Calculated properties

Task: estimate the r2SCAN+rVV10 result for perovskite BaTiO3 with 2 Sr for Ba and 2 Zr for Ti in 8 formula units (one quasi-random cell, stress-free, space group Cm, pseudocubic axes a ≤ b ≤ c) (remark: not checked against measurements; includes local shifts around the defects).
Answer: average Ti polar off-centering along a 0.068 Å, mean polar off-centring of titanium along the b axis 0.068 Å and average Ti polar off-centering along c 0.174 Å

Q: What does DFT-r2SCAN give for a Zn atom (bonded to 6 O; 3.82 Å from the defect) at interstitial H (charge -1; as H on metal; nearest metals Ga at 1.7 Å, Zn at 1.8 Å, Ga at 2.2 Å, Zn at 3.0 Å and Ga at 3.1 Å) in gallium zinc oxide (amorphous, 2 Ga per 1 Zn) (remark: not checked against measurements; a learned potential made the glass; usually not the lowest form at this charge; without the cell's charged background, about 0.2 eV higher per unit of positive charge; with the core hole its sign may differ)?
A: The initial-state Zn 1s core-level binding energy shift relative to the Zn average in the defect-free film is -0.46 eV and the Zn 1s binding energy shift in the initial-state approximation, relative to the same atom without the defect is -0.12 eV.

Q: What does optB88-vdW on rev-vdW-DF2 geometries give for an ordered monolayer of the sulfonic acid C4H10O3S (R-SO3H → RSO3* + H*, R = butyl, H* on a surface anion) on clean monoclinic ZrO2(-111) (2-molecule cell, 4.51 molecules/nm²) (remark: this kind of calculation missed its lab check; such changes were mostly too negative)?
A: The ΔΦ (vacuum level shift, no band bending) is -0.87 eV.

Q: What does HSE06 ΔSCF on r2SCAN+rVV10 geometries give for a surface O atom (bonded to 2 H and Hf; donating an H bond to O; 0.2 Å above the adsorbate-free surface's top heavy atom) beside intact adsorbed Cr(CO)6 on (-111)-oriented monoclinic HfO2 after surface hydroxylation (2.3 × 10¹⁴ terminal and 2.3 × 10¹⁴ bridging OH groups/cm²) (surface coverage 0.76 nm⁻²) (remark: its lab check passed, but had no case like this; a bond of the surface opens)?
A: The O 1s BE (vs. E_vac of the adsorbate-free surface, one-point calibration to experiment) is 539.55 eV and the EB(O 1s) − EB(substrate O 1s) is 4.35 eV.

Task: estimate the DFT-r2SCAN result for the H_{i}-C_{B} complex in c-BN (charge -2, C1 but nearly Cs symmetry, local vibrational mode: the highest of 3, mainly a stretch of C-H).
Answer: fractional contribution of the defect's hydrogen atom to the kinetic energy of the mode 0.93, fractional contribution of the defect's carbon atom to the kinetic energy of the mode 0.07 and angle of the mode eigenvector to a ⟨100⟩ axis at the defect's hydrogen atom 25 deg

Q: What does ωB97M-V/C-PCM//B3LYP-D4 give for peracetic acid-mediated oxidation of the Ge–H bond of Ge(GeH3)(SiH3)2-H (a molecular model of SiGe) in water (+3 explicit H2O, 1 M etchant, 1-step oxidation) (remark: this method missed its lab check; the change with temperature is unreliable; B3LYP-D4 and ωB97M-V disagree, so the saddle may be misplaced; probably too high, as this functional overestimates saddles with a long O-O bond; ωB97M-V's barriers for Ge and SiGe are far above those from measured etch rates)?
A: The log10 of the Eyring rate constant per bond (s⁻¹) at 80 °C and 1 M etchant is -8.7.

Q: What does ωB97X-D3(BJ) give for the gas-phase ligand exchange Mo((CH3)3CN)2Cl2 + Al(CH3)3 → Mo((CH3)3CN)2(CH3)Cl + Al(CH3)2Cl?
A: The Mo–Cl bond distance (reacting bond, first reactant) is 2.29 Å, the Mayer bond order in reactant 1 of the Mo–Cl bond involved in the reaction is 0.93, the Mo partial charge in the first reactant (Hirshfeld scheme) is 0.70 e, the r(Al-C) for the reacting bond of reactant 2 is 1.96 Å, the Mayer bond order of the reacting Al-C bond in the second reactant is 1.05 and the aluminum partial charge in reactant 2 (Hirshfeld scheme) is 0.59 e.

Task: estimate the LAK on r2SCAN geometries result for an O atom (bonded to 1 In and 2 Ga; 3.11 Å from the defect) at an O vacancy holding one H (charge -1; as H on metal; the missing O was bonded to 1 In and 2 Ga; nearest metals Ga at 1.6 Å, Ga at 2.0 Å, In at 2.2 Å, Ga at 3.3 Å and Ga at 3.3 Å) in amorphous In-Ga oxide (In:Ga = 1:5) (remark: such values missed their lab check; a learned potential made the glass; metals trap two of the electrons, and in HSE06 such forms are almost never as stable as charge +1).
Answer: electric quadrupole coupling constant C_Q of the O-17 nucleus -5.09 MHz